Relaxed structures from a DFT study of Sc on Si's site at the Si core of the 30° Shockley partial in SiC (F-43m)

They can include metastable forms and reference structures, such as a clean host or a free molecule. Learned potentials proposed many of the starting structures, and made any amorphous part.

The defect in the dipole's cell (C288ScSi287, net moment 1 μB), relaxed in r2SCAN:
576
Lattice="16.4965 -15.1155 0.7512 15.6266 15.1155 -0.6638 0 0 12.3218" pbc="T T T"
C 9.607 7.228 -0.274
Si 20.34 5.348 -0.159
C 20.321 7.225 -0.169
Si 11.401 7.858 -0.197
Si 22.091 7.86 -0.225
C 11.418 9.756 -0.183
Si 13.272 2.825 -0.089
Si 18.616 2.83 -0.07
C 13.223 4.711 -0.142
C 18.572 4.713 -0.119
Si 15.003 5.337 -0.12
C 14.986 7.223 -0.134
Si 16.766 7.851 -0.129
C 16.77 9.737 -0.108
Si 13.218 10.37 -0.114
Si 18.547 10.363 -0.125
C 18.569 12.247 -0.076
Si 11.667 0.301 0.042
Si 16.933 0.311 0.037
C 16.853 2.196 -0.049
C 13.267 12.251 -0.046
Si 15.065 12.904 -0.027
C 9.975 -0.362 0.116
Si 9.987 -2.251 0.229
Si 20.623 -2.194 0.187
C 22.512 -5.341 0.319
C 24.298 -2.777 0.335
Si 8.251 -4.814 0.367
Si 24.305 -4.692 0.388
C 8.273 -2.994 0.36
C 6.462 -5.392 0.453
Si 4.706 -2.234 0.545
Si 26.111 -2.177 0.677
C 4.739 -0.338 0.655
Si 3.052 0.318 0.74
C 31.705 -0.317 0.846
Si 29.942 0.315 0.866
C 3.24 2.211 0.911
Si 5.06 2.82 0.972
C 26.156 -0.369 1.123
Si 26.53 2.924 1.149
C 5.099 4.713 1.057
C 26.535 4.796 1.192
Si 6.904 5.317 1.189
Si 8.706 7.87 1.24
C 7.37 -0.502 1.258
C 8.786 2.145 1.317
C 24.75 2.351 1.282
C 10.525 4.701 1.328
Si 22.995 5.389 1.298
C 22.983 7.256 1.299
Si 10.566 2.809 1.385
Si 21.269 2.847 1.419
C 15.904 4.71 1.429
C 21.235 4.728 1.374
Si 12.313 5.335 1.379
Si 17.677 5.34 1.421
C 12.303 7.227 1.359
C 17.657 7.223 1.408
Si 14.092 7.851 1.402
Si 19.432 7.85 1.381
C 14.105 9.738 1.425
C 19.43 9.73 1.398
Si 15.891 10.37 1.442
C 23.05 -0.312 1.518
C 14.181 2.195 1.475
C 19.514 2.204 1.476
Si 15.951 2.825 1.478
C 15.934 12.259 1.5
Si 17.721 12.895 1.492
C 12.525 -0.324 1.621
C 17.84 -0.319 1.592
Si 9.002 0.269 1.571
Si 14.279 0.31 1.586
Si 19.592 0.319 1.566
Si 24.676 0.53 1.649
C 14.413 -12.899 1.69
Si 16.19 -12.271 1.668
C 16.236 -10.378 1.73
Si 18.019 -9.754 1.742
Si 16.217 -4.718 1.74
C 16.169 -2.833 1.691
Si 12.608 -2.208 1.707
Si 17.937 -2.204 1.689
Si 12.691 -9.728 1.78
C 18.032 -7.863 1.765
C 12.69 -7.847 1.8
Si 14.465 -7.227 1.766
Si 19.818 -7.24 1.801
C 14.444 -5.343 1.754
C 19.806 -5.348 1.783
Si 10.886 -4.731 1.817
Si 21.592 -4.716 1.831
C 10.854 -2.85 1.781
C 21.547 -2.827 1.77
Si 7.358 -2.303 1.84
Si 23.323 -2.161 1.791
C 23.414 -7.888 1.919
Si 9.135 -7.242 1.901
C 9.122 -5.375 1.911
C 25.217 -5.335 1.963
Si 5.575 -4.764 2.008
C 5.59 -2.893 2.035
Si 27.027 -4.734 2.106
Si 5.8 0.273 2.112
C 27.07 -2.854 2.178
Si 28.88 -2.219 2.244
C 2.2 -0.326 2.275
Si 0.454 0.317 2.32
C 29.017 -0.32 2.388
Si 27.27 0.322 2.493
C 5.991 2.153 2.503
C 27.375 2.231 2.655
Si 25.658 5.403 2.743
Si 7.817 2.744 2.78
Si 23.891 2.953 2.847
C 7.814 4.662 2.766
C 23.875 4.806 2.83
Si 9.606 5.318 2.841
C 9.608 7.225 2.806
C 13.219 4.706 2.938
Si 20.342 5.35 2.921
C 14.987 7.222 2.946
C 20.323 7.23 2.911
Si 11.404 7.85 2.888
Si 22.094 7.868 2.856
C 11.421 9.742 2.905
C 11.483 2.183 2.968
C 16.857 2.197 3.031
C 22.162 2.226 2.961
Si 13.266 2.819 2.993
Si 18.618 2.832 3.01
C 18.574 4.715 2.962
Si 15.002 5.335 2.96
Si 16.768 7.852 2.951
C 16.777 9.739 2.972
Si 13.216 10.37 2.965
Si 18.558 10.367 2.955
C 13.26 12.263 3.032
C 18.602 12.257 3.003
C 15.191 -0.32 3.133
C 20.478 -0.311 3.138
Si 11.584 0.303 3.135
Si 16.944 0.312 3.118
Si 22.215 0.333 3.068
Si 15.058 12.898 3.053
C 17.067 -12.902 3.198
Si 13.53 -12.267 3.246
Si 18.86 -12.275 3.21
C 13.509 -2.838 3.247
Si 15.269 -2.205 3.219
C 9.791 -0.342 3.216
C 13.567 -10.374 3.303
C 18.908 -10.383 3.283
Si 20.702 -9.764 3.338
Si 15.347 -9.749 3.278
C 15.353 -7.859 3.302
Si 17.134 -7.235 3.301
C 11.784 -5.352 3.343
C 17.117 -5.346 3.289
Si 13.55 -4.72 3.295
Si 18.898 -4.721 3.306
C 18.849 -2.833 3.253
Si 9.943 -2.218 3.314
Si 20.622 -2.197 3.271
C 10.027 -7.852 3.419
C 20.721 -7.866 3.355
Si 11.801 -7.229 3.352
Si 22.515 -7.241 3.431
C 22.519 -5.331 3.398
C 24.325 -2.748 3.409
C 6.455 -5.374 3.535
Si 8.216 -4.733 3.454
Si 24.315 -4.679 3.464
C 8.179 -2.816 3.452
Si 4.768 -2.243 3.621
Si 26.177 -2.176 3.705
C 4.953 -0.35 3.712
Si 3.152 0.303 3.802
C 31.657 -0.322 3.916
C 26.409 -0.307 4.043
Si 29.908 0.318 3.962
Si 24.759 0.541 3.999
C 3.265 2.198 3.984
Si 5.075 2.809 4.045
C 5.105 4.708 4.13
Si 26.542 2.912 4.227
C 26.549 4.78 4.258
Si 6.906 5.316 4.266
Si 8.707 7.869 4.318
C 8.752 2.126 4.416
C 24.783 2.356 4.372
C 10.518 4.69 4.411
Si 22.992 5.393 4.385
C 12.303 7.217 4.44
C 22.981 7.259 4.383
Si 10.552 2.795 4.472
Si 21.267 2.849 4.5
C 15.904 4.71 4.509
C 21.233 4.73 4.457
Si 12.311 5.327 4.461
Si 17.677 5.339 4.5
C 17.657 7.222 4.488
Si 14.092 7.848 4.481
Si 19.431 7.849 4.462
C 14.106 9.738 4.503
C 19.428 9.727 4.482
Si 15.893 10.368 4.52
C 23.188 -0.276 4.632
Si 14.282 0.31 4.648
C 14.182 2.195 4.553
C 19.513 2.205 4.559
Si 15.952 2.825 4.557
C 15.936 12.258 4.574
Si 17.723 12.895 4.562
Si 16.183 -12.27 4.747
C 12.532 -0.327 4.669
C 17.838 -0.318 4.68
Si 19.589 0.32 4.657
C 14.398 -12.901 4.768
C 16.23 -10.379 4.81
Si 18.016 -9.752 4.821
C 18.03 -7.861 4.845
Si 14.465 -7.229 4.847
C 14.444 -5.345 4.837
Si 16.217 -4.719 4.822
C 10.854 -2.855 4.837
C 16.169 -2.833 4.774
C 21.569 -2.812 4.847
Si 12.608 -2.211 4.775
Si 17.936 -2.204 4.771
Si 8.93 0.262 4.823
Si 12.695 -9.731 4.861
C 12.691 -7.851 4.881
Si 19.819 -7.237 4.881
C 19.812 -5.343 4.863
Si 10.886 -4.734 4.885
Si 21.6 -4.708 4.91
Si 23.359 -2.147 4.877
C 23.415 -7.888 4.997
Si 9.133 -7.242 4.964
C 9.123 -5.377 4.958
C 25.217 -5.333 5.041
Si 5.572 -4.769 5.101
C 5.578 -2.902 5.148
Si 7.336 -2.295 5.101
Si 27.024 -4.732 5.183
C 27.06 -2.838 5.254
Si 28.878 -2.211 5.332
C 2.205 -0.324 5.314
Si 0.451 0.315 5.371
Si 5.725 0.29 5.363
C 29.013 -0.315 5.496
Si 27.266 0.347 5.56
C 5.959 2.177 5.601
C 7.344 -0.489 5.681
C 27.387 2.237 5.734
C 7.808 4.67 5.848
Si 25.658 5.393 5.817
Si 7.798 2.758 5.87
Si 23.898 2.913 5.913
C 23.881 4.78 5.907
Si 9.604 5.319 5.921
C 9.607 7.224 5.885
Si 22.09 7.861 5.938
C 11.5 2.186 6.046
C 22.165 2.227 6.039
C 13.223 4.71 6.02
C 18.571 4.714 6.043
Si 15.003 5.337 6.04
Si 20.338 5.349 6.002
C 14.986 7.222 6.026
C 20.32 7.226 5.993
Si 11.404 7.848 5.965
Si 16.766 7.85 6.032
C 11.423 9.739 5.978
Si 13.219 10.367 6.043
Si 18.548 10.362 6.035
Si 22.261 0.347 6.131
C 16.853 2.197 6.112
Si 13.272 2.825 6.072
Si 18.615 2.832 6.09
C 16.771 9.735 6.052
C 18.571 12.246 6.084
C 13.266 12.259 6.109
Si 15.069 12.897 6.133
C 15.173 -0.319 6.215
C 20.511 -0.306 6.207
Si 11.667 0.301 6.203
Si 16.933 0.311 6.199
C 17.066 -12.904 6.269
Si 13.537 -12.263 6.332
Si 18.863 -12.277 6.283
C 13.499 -2.835 6.328
C 18.855 -2.83 6.331
Si 15.262 -2.204 6.3
Si 20.63 -2.194 6.345
C 9.975 -0.362 6.277
C 13.57 -10.373 6.385
C 18.907 -10.385 6.356
Si 20.703 -9.769 6.414
Si 15.348 -9.748 6.361
C 15.355 -7.859 6.382
C 20.72 -7.87 6.434
Si 11.797 -7.229 6.432
Si 17.135 -7.234 6.382
C 11.775 -5.349 6.424
C 17.12 -5.346 6.369
Si 13.545 -4.719 6.375
Si 18.9 -4.72 6.385
Si 9.987 -2.251 6.391
C 10.021 -7.849 6.495
Si 22.514 -7.246 6.51
C 22.516 -5.337 6.479
Si 8.25 -4.811 6.529
Si 24.312 -4.691 6.545
C 8.272 -2.992 6.522
C 24.318 -2.765 6.493
C 6.461 -5.391 6.616
Si 4.707 -2.234 6.705
Si 26.153 -2.187 6.776
C 4.741 -0.338 6.812
Si 3.056 0.318 6.896
C 26.316 -0.285 7.035
C 31.689 -0.322 6.992
Si 29.935 0.316 7.039
C 3.241 2.21 7.069
Si 5.06 2.819 7.132
C 5.098 4.711 7.218
Si 26.542 2.9 7.305
C 26.546 4.768 7.335
Si 6.903 5.315 7.349
C 7.37 -0.501 7.419
C 24.769 2.33 7.443
Si 8.705 7.864 7.399
C 8.786 2.145 7.478
Si 10.566 2.809 7.546
C 10.525 4.701 7.489
C 21.234 4.73 7.535
Si 12.313 5.334 7.542
Si 22.993 5.389 7.459
C 12.303 7.226 7.524
C 22.982 7.256 7.463
Si 19.431 7.851 7.543
C 14.18 2.195 7.636
C 19.515 2.205 7.637
Si 15.95 2.826 7.639
Si 21.267 2.85 7.576
C 15.903 4.71 7.59
Si 17.676 5.34 7.582
C 17.657 7.223 7.569
Si 14.092 7.85 7.562
C 14.106 9.738 7.584
C 19.429 9.731 7.559
Si 15.892 10.369 7.602
C 23.129 -0.313 7.704
Si 9.002 0.27 7.732
Si 14.278 0.31 7.747
Si 19.596 0.32 7.725
Si 24.767 0.511 7.658
C 15.937 12.258 7.659
Si 17.723 12.895 7.65
C 14.407 -12.903 7.849
Si 16.191 -12.272 7.828
Si 17.939 -2.204 7.848
C 12.524 -0.324 7.782
C 17.843 -0.318 7.752
C 16.231 -10.38 7.89
Si 18.018 -9.756 7.902
Si 12.695 -9.735 7.942
C 18.03 -7.864 7.926
Si 14.464 -7.23 7.927
C 14.444 -5.346 7.914
C 19.806 -5.349 7.943
Si 16.217 -4.719 7.9
C 10.853 -2.851 7.942
C 16.17 -2.833 7.851
C 21.553 -2.826 7.927
Si 12.607 -2.209 7.868
C 12.689 -7.854 7.959
Si 19.817 -7.242 7.961
Si 10.885 -4.732 7.978
Si 21.592 -4.721 7.991
Si 7.358 -2.302 8.001
Si 23.334 -2.187 7.957
C 23.412 -7.892 8.079
Si 9.133 -7.242 8.059
C 9.122 -5.375 8.071
C 25.213 -5.343 8.121
Si 5.574 -4.763 8.17
C 5.589 -2.892 8.196
Si 27.023 -4.743 8.253
C 27.058 -2.86 8.308
Si 5.8 0.274 8.272
Si 28.88 -2.226 8.409
C 2.205 -0.326 8.425
Si 0.463 0.318 8.469
C 29.028 -0.329 8.556
Si 27.303 0.325 8.585
C 5.991 2.153 8.663
C 27.387 2.221 8.818
Si 7.817 2.743 8.941
C 7.813 4.662 8.927
Si 25.661 5.396 8.894
Si 23.889 2.939 9.002
C 23.88 4.791 8.985
Si 9.606 5.319 9.002
C 9.607 7.226 8.968
Si 22.093 7.869 9.017
C 11.483 2.184 9.129
C 22.161 2.226 9.118
C 13.219 4.707 9.1
C 18.573 4.716 9.122
Si 15.002 5.336 9.122
Si 20.34 5.351 9.082
C 14.987 7.223 9.107
C 20.322 7.231 9.072
Si 11.401 7.857 9.05
Si 16.767 7.853 9.113
C 16.776 9.741 9.133
C 11.415 9.757 9.066
Si 13.217 10.369 9.124
Si 18.557 10.368 9.116
Si 22.213 0.34 9.222
C 16.855 2.198 9.191
Si 13.265 2.82 9.154
Si 18.616 2.833 9.169
C 13.262 12.252 9.184
C 18.601 12.259 9.164
Si 15.061 12.903 9.21
C 15.19 -0.32 9.292
C 20.485 -0.313 9.29
Si 11.584 0.303 9.296
Si 16.941 0.312 9.276
C 17.068 -12.901 9.354
Si 13.543 -12.266 9.417
Si 18.86 -12.275 9.369
C 18.907 -10.384 9.442
Si 15.348 -9.748 9.442
C 17.117 -5.347 9.45
C 13.509 -2.839 9.407
C 18.85 -2.834 9.413
Si 15.269 -2.205 9.379
Si 20.624 -2.201 9.431
C 9.79 -0.342 9.377
C 13.568 -10.374 9.465
Si 20.701 -9.767 9.498
C 15.353 -7.859 9.463
C 20.716 -7.872 9.516
Si 11.801 -7.231 9.511
Si 17.134 -7.235 9.463
C 11.784 -5.354 9.502
Si 13.55 -4.721 9.455
Si 18.897 -4.722 9.467
Si 9.943 -2.218 9.475
C 10.028 -7.858 9.57
Si 22.509 -7.252 9.592
C 22.506 -5.349 9.56
Si 8.216 -4.733 9.614
Si 24.297 -4.711 9.626
C 8.178 -2.816 9.613
C 24.288 -2.805 9.568
C 6.454 -5.373 9.696
Si 4.768 -2.242 9.782
Si 26.113 -2.244 9.807
C 26.182 -0.406 9.867
C 4.952 -0.349 9.872
Si 3.152 0.303 9.961
C 31.692 -0.319 10.055
Si 29.944 0.315 10.132
C 3.264 2.198 10.144
Si 24.696 0.527 10.225
Si 5.075 2.809 10.206
C 5.105 4.707 10.291
Si 26.56 2.929 10.409
C 26.544 4.794 10.406
Si 6.906 5.316 10.427
C 24.79 2.332 10.526
Si 22.993 5.389 10.543
C 22.982 7.255 10.539
Si 8.708 7.87 10.481
C 8.752 2.127 10.578
Si 10.552 2.796 10.633
C 10.518 4.692 10.572
C 21.233 4.73 10.614
Si 12.31 5.33 10.622
C 12.301 7.223 10.602
C 17.656 7.222 10.649
Si 19.43 7.85 10.624
Si 14.091 7.85 10.643
C 19.427 9.728 10.643
C 14.183 2.195 10.714
C 19.51 2.204 10.716
Si 15.952 2.825 10.718
Si 21.262 2.85 10.661
C 15.904 4.71 10.67
Si 17.676 5.34 10.662
C 14.104 9.739 10.664
Si 15.89 10.372 10.681
C 15.933 12.262 10.735
Si 17.722 12.897 10.724
C 12.532 -0.327 10.829
C 17.833 -0.319 10.834
C 23.16 -0.292 10.789
Si 14.282 0.309 10.808
Si 19.582 0.319 10.812
C 14.405 -12.896 10.934
Si 16.186 -12.267 10.91
C 16.168 -2.833 10.934
Si 12.608 -2.211 10.935
Si 17.935 -2.204 10.931
C 16.234 -10.376 10.971
Si 18.018 -9.751 10.983
Si 12.699 -9.726 11.027
C 18.031 -7.86 11.006
C 12.691 -7.846 11.041
Si 14.466 -7.226 11.01
Si 19.817 -7.239 11.042
C 14.444 -5.343 10.997
C 19.808 -5.346 11.024
Si 10.887 -4.735 11.044
Si 16.217 -4.718 10.983
C 10.854 -2.856 10.997
C 21.56 -2.819 11.01
Si 23.348 -2.174 11.044
Si 8.929 0.262 10.984
Si 9.135 -7.246 11.121
C 9.123 -5.38 11.116
Si 21.594 -4.716 11.073
C 23.415 -7.889 11.159
C 25.214 -5.331 11.204
Si 5.571 -4.768 11.262
Si 27.017 -4.702 11.346
C 5.577 -2.901 11.309
Si 7.336 -2.295 11.263
C 27.038 -2.773 11.414
Si 28.909 -2.198 11.49
C 2.21 -0.323 11.476
Si 0.457 0.315 11.533
Si 5.723 0.291 11.526
C 29.172 -0.37 11.634
Sc 27.161 0.281 11.693
C 7.342 -0.489 11.842
C 5.958 2.178 11.763
C 27.4 2.39 11.93
Si 7.798 2.759 12.032
C 7.808 4.671 12.009
Si 25.658 5.397 11.983
Si 23.89 2.909 12.087
C 23.881 4.778 12.06
Si 9.604 5.321 12.083
C 11.5 2.186 12.207
C 22.155 2.224 12.192
Si 22.229 0.342 12.298
C 17.069 -12.903 12.431
Si 18.863 -12.276 12.445
C 15.173 -0.319 12.375
C 20.486 -0.308 12.356
Si 13.535 -12.237 12.506
C 18.909 -10.384 12.518
C 13.589 -10.346 12.547
Si 15.356 -9.735 12.523
C 15.361 -7.849 12.544
Si 17.138 -7.23 12.544
C 17.12 -5.343 12.53
Si 13.545 -4.718 12.537
Si 18.898 -4.719 12.547
C 13.499 -2.834 12.489
C 18.85 -2.832 12.492
Si 15.262 -2.204 12.46
Si 20.704 -9.77 12.575
C 20.72 -7.872 12.595
Si 11.797 -7.226 12.594
C 11.775 -5.346 12.584
C 10.02 -7.846 12.655
Si 22.512 -7.247 12.672
